Computed values

A surface Al atom (bonded to 3 O, and to N of the adsorbate; 0.4 Å above the adsorbate-free surface's top heavy atom) beside reacted SiH3(NiPr2) (split into C6H16NSi (on Al and O) and H (on Al)) on bare alpha-Al₂O₃ (0001) (coverage 0.73 × 10¹⁴ cm⁻²) was studied in r2SCAN ΔSCF on r2SCAN+rVV10 geometries (remark: its lab check passed, but had no case like this; its calibration, in a metal, may not carry over; other products may be lower), where its core-level Al 2p3/2 binding energy (from the vacuum level of the adsorbate-free surface, calibrated to one measured line) equals 78.96 eV.